Simulation summary

crystal & space group & case & theory & remark & formation energy from the elements [eV/atom] & experiment \\
\hline
ceria (CeO2) & No. 225 & - & DFT (PBEsol) & - & -3.50 & formation enthalpy = -1088.7 kJ/mol (298 K) \\
CaHgGe & P63/mmc & - & DFT (PBEsol) & - & -0.51 & - \\
InAuCuZr3 & No. 123 & 1/1 superlattice & DFT (PBEsol) & - & -0.36 & - \\
GaLaTeSe & No. 6 & 4/4 superlattice & r2SCAN meta-GGA & - & -1.41 & - \\
W2Pd4CdAu & R-3m & 1 + 1 superlattice & DFT (PBEsol) & - & -0.05 & - \\
PtGeO & No. 29 & - & MACE-MPA-0 (machine-learned potential) & - & -0.78 & - \\
In4PN2Sb & No. 82 & - & DFT (PBEsol) & - & 0.06 & - \\
NbTaS4 & No. 164 & 4/4 superlattice & HSE06+D3(BJ) & - & -1.28 & - \\
MnFe2Si & P4/mmm & - & DFT (PBEsol) & - & -0.31 & - \\
Sn3In2Sr2 & No. 12 & - & rMS-RPBEl & doubtful: it includes the strain energy of another functional's geometry & -0.45 & - \\
Ga2Cd2O5 & No. 160 & - & r2SCAN meta-GGA & - & -1.57 & - \\
Ni2MnTa & No. 139 & - & rSCAN & - & -0.20 & - \\
Ga2Cu2ZrHf & No. 164 & 1/1 superlattice & DFT-LDA & - & -0.45 & - \\
tungsten trioxide (WO3) & No. 173 & - & RPA@r2SCAN & - & -2.10 & WO3 (P21/c): formation enthalpy = -201.45 kcal/mol (298 K, yellow form) \\
zinc-blende cobalt mononitride & - & - & HSE06 hybrid DFT & doubtful: it includes the strain energy of another functional's geometry & 0.59 & - \\
Rb2Pt3Se4 & Fmmm & - & r2SCAN meta-GGA & - & -0.80 & - \\
AlMo2N & No. 187 & - & AM05 & doubtful: it includes the strain energy of another functional's geometry & -0.42 & - \\
AlB2-type HfB2 & P6/mmm & - & RPA@r2SCAN & - & -1.03 & formation enthalpy = -336.1 kJ/mol (298 K) \\
Bi2K2RbCs3 & No. 156 & - & DFT (PBEsol) & - & -0.39 & - \\
SnGeSe4 & I-4 & 3 + 3 superlattice & r2SCAN+D3(BJ) & doubtful: it includes the strain energy of another functional's geometry & -0.34 & - \\
Co2Ir4FeMn & No. 47 & 1/1 superlattice & SevenNet-0 (machine-learned potential) & - & -0.05 & - \\
Sn2Ni2SrBa & No. 8 & 1/1 superlattice & DFT (PBEsol) & - & -0.48 & - \\
Ta2YLaO8 & No. 8 & 2/2 superlattice & DFT (PBEsol) & - & -3.29 & - \\
chalcopyrite-type CuPN2 & - & - & DFT-LDA & doubtful: it includes the strain energy of another functional's geometry & -0.60 & - \\